## Ti₆IrBi [Pm3̄, no. 200], (001) biaxial strain, ε = +1%
r2SCAN+SOC results
near-Fermi-level density of states (DOS, window half-width ≈ 0.2 eV): 0.996 states/eV per atom

## Mg₂NiN₂ [C2/m, no. 12]
r2SCAN+rVV10 results
formation energy from the elements: -0.5 eV/atom

## ordered Hg₀.₆Zn₀.₄S [R3m, no. 160]
PET-MAD-S 1.6 (machine-learned potential) results
V/N: 23 Å3/atom

## BAl₃P₃As [Pmm2, no. 25]
DFT-PBEsol results
longitudinal sound speed in the polycrystalline material: 7.484 km s⁻¹
polycrystalline transverse sound velocity: 4.199 km s⁻¹
elastic-constant Debye temperature T_D: 525.3 K